Simulation summary

- a-Ta2O5 with 4.7 OH/nm², reaction O-H* + O-Hf(NMe2)3* → (O)2Hf(NMe2)2* + HNMe2 (later ligand exchange; following O-H* + Hf(NMe2)4 → O-Hf(NMe2)3* + HNMe2; the grafted Hf is bonded to one O and one OH of the surface), 1.27 nm² cell: ωB97M-V//r2SCAN+rVV10 (remark: not checked against measurements; one patch of a glass that a learned potential made) desorption energy of the gaseous product 1.86 eV
- H-terminated Si(001)-(2×1) apart from the reaction site, with one subsurface As atom directly below the reaction site, reaction Si2H6(g) → SiH3* + SiH3* (dissociative adsorption) at the two atoms of one dimer (bare Si and bare Si), 2.36 nm² cell: transition-state theory on rev-vdW-DF2//r2SCAN+rVV10 (remark: r2SCAN+rVV10 missed its lab check on barriers; a lower path may exist) log₁₀ of the first-order rate constant for reaction from the adsorbed state, in s⁻¹, at 800 °C 7.1, log₁₀ of the first-order rate constant for reaction from the adsorbed state, in s⁻¹, at 1000 °C 8.0
- an isolated pair of neutral Te and I atoms, lowest electronic state found, relative to the separate atoms: scalar-relativistic ωB97M-V (remark: not checked against measurements) V(r = 1.4 Å) 68.28 eV, V(r = 1.5 Å) 46.96 eV, V(r = 1.6 Å) 31.86 eV, V(r = 1.8 Å) 13.49 eV, V(r = 2 Å) 4.413 eV, V(r = 2.2 Å) 0.197 eV
- (31-42) twin grain boundary in hcp ruthenium: r2SCAN (remark: this method missed its lab check) grain-boundary energy γ_GB 2.059 J/m2, V_xs/A 0.30 Å
- wurtzite Ga0.75Sc0.25N with Gd on 4.17% of the cation sites, stress-free, one quasi-random Ga34Sc12Gd2N48 cell: r2SCAN+rVV10 mean Bader charge on Ga atoms 1.64 e, mean Bader charge on Sc atoms 1.89 e, mean Bader charge on Gd atoms 1.89 e, mean Bader charge on N atoms -1.72 e
- aqueous Si-O scission with HF as the etching species (Si(OH)2F-OSiH3 cluster for SiO2), no further explicit waters, etchant at 1 mol/L, associative path: DLPNO-CCSD(T)/CBS//B3LYP-D4 plus ωB97M-V/SMD solvation (remark: this method missed its lab check) Gibbs free energy of association of the separated reactants into the reactant complex at 25 °C 12.1 kJ mol⁻¹, G(TS1) − G(separated reactants) for Si–F bond formation with H transfer at 25 °C 102.9 kJ mol⁻¹, Gibbs free energy of the first intermediate (adduct) relative to the separated reactants at 25 °C 7.0 kJ mol⁻¹, ΔG(separated reactants → TS2) at 25 °C (H transfer) 104.2 kJ mol⁻¹, Gibbs free energy change from the separated reactants to the second intermediate, an adduct, at 25 °C 27.6 kJ mol⁻¹, G_rel of the product complex (25 °C, reference: infinitely separated reactants) 0.5 kJ mol⁻¹
- WZ Al0.75Sc0.25N(0001) between (0001)-oriented zirconium plates with no voltage across them, 8 cation planes thick, ordered alloy with zigzag chains of the rarer cation, hcp Zr strained to fit the film, single domain: TASK on r2SCAN+rVV10 geometries (remark: not checked against measurements; an interface reacted) normal component of the electric field within the film (negative if directed against the polarisation) 6.0 MV/cm
- Si, W_i defect, neutral: HSE06 (remark: from a small supercell, whose images affect the defect strongly) d(W–Si) for the 4 closest Si atoms 2.44 Å, harmonic tungsten–silicon stretch constant for the 4 closest silicon atoms 6.7 eV/Å², distance from W to each of its 5th through 10th closest Si neighbors 2.74 Å, radial spring constant between tungsten and the 5th to 10th closest silicon atoms 3.1 eV/Å²
- gaseous tris(acetylacetonato)rhodium (Rh(acac)3), O atom (bonded to C and Rh; one of 6 alike), isolated molecule: r2SCAN ΔSCF on r2SCAN+rVV10 geometries (remark: its lab check passed, but lacked some of these elements) vacuum-referenced O 1s core-level binding energy calibrated against one experimental peak 536.78 eV, O 1s binding energy shift relative to O bonded to 2 H in gas-phase H2O -3.12 eV, O 1s XPS shift due to initial-state effects, relative to O with 2 bonded H neighbors in H2O vapor -0.05 eV, final-state term of ΔBE(O 1s) vs. gas-phase H2O (reference O bonded to 2 H) -3.07 eV
- NaCl-type AlN with B substituting 2.08% of the cations, stress-free, one quasi-random Al47BN48 cell: r2SCAN+rVV10 effective coordination number around Al 5.9, mean bond length at Al sites 2.016 Å, effective coordination number around B 3.0, mean bond length at B sites 1.505 Å, effective coordination number around N 5.6, mean bond length at N sites 1.982 Å
- splitting of the Ge–Ge bond of the SiGe model cluster Ge(GeH3)(SiH3)(OH)-GeH3 on reaction with the F⁻ anion under aqueous conditions, 3 further explicit waters, etchant at 1 mol/L, direct path with no adduct: ωB97M-V/SMD//B3LYP-D4 (remark: this method missed its lab check) reactant complex (RC) electronic energy relative to infinitely separated reactants -44.3 kJ mol⁻¹, electronic energy of the intermediate (bond cleaved, new group on the center) relative to the separated reactants 40.4 kJ mol⁻¹, electronic energy change from the isolated reactants to transition state 2 (hydrogen transfer) 84.7 kJ mol⁻¹, ΔE_elec of the product complex vs. separated reactants -16.6 kJ mol⁻¹
- gaseous FNO2, name: nitryl fluoride: B2GP-PLYP-D3(BJ)//ωB97X-D3(BJ) (remark: not checked against measurements) vertical IP 13.55 eV, adiabatic ionization energy (cation is a weakly bound complex of fragments) 11.62 eV, EA (adiabatic, highly elongated anion geometry) 1.85 eV, vertical electron detachment energy of the strongly stretched anion 3.95 eV
- amorphous In-Ga-Zn oxide (In:Ga:Zn = 2:2:1), O atom (bonded to 2 In and 1 Ga at 1.83 to 2.11 Å), defect-free, quenched sample 8: HSE06 on r2SCAN geometries (remark: such values missed their lab check; a learned potential made the glass) ¹⁷O quadrupole coupling C_Q (eQV_zz/h) 6.35 MHz
- reaction MoOCl4* + SiCl3* → MoOCl3* + SiCl4* on Si-terminated hexagonal MoSi2(10-11): optB88-vdW//rev-vdW-DF2 (remark: this method puts whole depositions too far uphill) ΔE_rxn (species adsorbed separately) -0.09 eV
- transition state for the gas-phase ligand-exchange reaction TaBr5 + SiH2Cl2 → TaHBr4 + SiHBrCl2, singlet path: ωB97X-D3(BJ) absolute frequency of the imaginary mode 52 cm^-1, length of the extra tantalum-silicon bond connecting the two reaction partners 3.27 Å, Mayer bond order of the additional Ta–Si bond between the two reactants 0.16, net Hirshfeld charge on the first reactant moiety 0.10 e
- transition state in the aqueous cleavage of the Si-Si bond of Si(SiH3)2(OH)-SiH3 (a cluster model of silicon) by acid hydrolysis with H3O⁺, 3 further explicit waters, etchant at 1 mol/L, direct path with no adduct; at this point: Si-O forms, Si-Si breaks and 3 H transfers: ωB97M-V/SMD//B3LYP-D4 WBI of the Si–Si bond to the leaving group 0.08, net atomic charge of the silicon centre from intrinsic atomic orbitals 1.01 e, IAO charge on the leaving Si -0.25 e, bond order (Wiberg) of the nascent Si–O bond 0.71